{"formula": "GaGeP", "sg": "P3m1", "xc": "r²SCAN", "magnetic moment [μB per atom]": 0.00}
{"formula": "AcNaSb2", "sg": "P2_1/m", "xc": "r2SCAN+rVV10", "magnetic moment [μB per atom]": 0.00}